First-principles data

compound	symmetry	case	theory	result
Y2BiSbO8	Cmmm	neutral Bi-on-Y antisite, 24-atom cell	HSEsol	computed largest gap near EF 1.526 eV; computed electronic gap between occupied and empty levels 0.738 eV
tetragonal C3Ti2Zr	I4/mmm	N_C center (next to 2 Ti and 4 Zr), 1 in 15	r²SCAN+SOC	density of states within about 0.4 eV of the Fermi energy 0.156 states/eV per atom
monoclinic Se2Zr	C2/m	-	MACE-MPA-0 (machine-learned potential)	V/N 22.1 A^3/atom
(100) orthorhombic PtTa surface	Pmma	11.5 Å film	r2SCAN meta-GGA	surface energy σ 2.39 J/m2